DFT (r2SCAN) predicts that SnGe9Si6 (F-43m) has a modulus of rigidity of 58 GPa and an elastic modulus of 139 GPa.
DFT (PBEsol) gives AgAsS$_2$ (P$\bar{1}$, #2) a formation enthalpy of -0.10 eV atom⁻¹.
DFT (r2SCAN) gives TmV$_{31}$C$_{31}$H (C2/m, #12) a compression modulus of 292 GPa.
r²SCAN+U+rVV10 predicts that TaVO$_5$ (C2/c, #15) has a magnetization M of 0.00 Bohr magnetons per atom.
r²SCAN+rVV10 gives NaSr5Ca2MnMo7O32 (P-4) a compression modulus of 73 GPa.
DFT (r2SCAN) predicts that the (11-2) surface of La2RuVO6 (P21/c) has a surface energy of 1.35 J/m^2.
DFT (r2SCAN) gives Ti2MoSi2 (P4/mbm) a modulus of rigidity of 116 GPa and an elastic modulus of 288 GPa.
DFT (r2SCAN) gives the (021) surface of BiF3 (Pnma) a surface energy of 0.46 J/m^2.
DFT (r2SCAN) predicts that BaVO$_2$(PO$_4$) (P2$_1$/c, #14) has a density ρ of 4.21 g/cm^3, an E$_{compound}$ − E$_{competing}$ phases of -10 meV atom⁻¹ and an energy of cohesion of 5.84 eV atom⁻¹.
HSE06 with spin-orbit coupling where it matters, at 300 K predicts that PoO(TeO$_3$) (Pnma, #62) has an electron density-of-states effective mass (HSE06) of 1.80 m₀.
r²SCAN+rVV10 gives Sr$_3$TeS$_2$ (Immm, #71) a formation enthalpy of -2.28 eV atom⁻¹.
hybrid DFT (HSE06) predicts that LaTmO$_2$Te (I4mm, #107) (remark: 4f levels left out) has a calculated band-gap energy of 2.15 eV.